Computed values

[r²SCAN] Ga3CuO6 [#33]: largest atomic moment = 1.03 μB, magnetisation = 0.00 T, lead of parallel spins over the best other order = -5 meV per magnetic atom
[r²SCAN+rVV10] Ni3Fe3Sb4 [#2]: density = 8.85 g/cm³, energy above competing phases = 172 meV/atom, cohesive energy = 4.07 eV/atom, states at Fermi level = 0.52 per eV per atom
[r²SCAN+U] CoLiBr2F [#11]: density = 4.20 g/cm³, energy above competing phases = 17 meV/atom
[r²SCAN+DMFT at 600 K with a fixed double counting] Co4Ge [#87], double counting: fixed, bands: r2scan, kelvin: 600: magnetic ions' share of the states at the poorer edge of the gap by DMFT, taken as 0 if there is no gap or a wide band sets it = 0.00 %
[r²SCAN] Co3RuRh2 [R32]: formation energy = 0.1 eV/atom
[r²SCAN] OsRe3N [#187]: density = 20.14 g/cm³, energy above competing phases = 23 meV/atom, cohesive energy = 7.18 eV/atom, states at Fermi level = 0.48 per eV per atom
[PBEsol+DMFT at 600 K with a fixed double counting, paramagnetic] BiTiLa [#129], double counting: fixed, bands: pbesol, kelvin: 600: paramagnet's gap by DMFT = 0.0 eV, mass enhancement by DMFT = 1.38, electronic heat capacity coefficient γ by DMFT, per formula unit = 13.7 mJ/(mol K²), paramagnet's largest lasting local moment along one axis by DMFT = 0.61 μB, largest instantaneous local moment along one axis by DMFT = 1.78 μB
[r²SCAN+U] Ga3MnO6 [#1]: largest atomic moment = 3.29 μB, magnetisation = 0.00 T, lead of parallel spins over the best other order = -7 meV per magnetic atom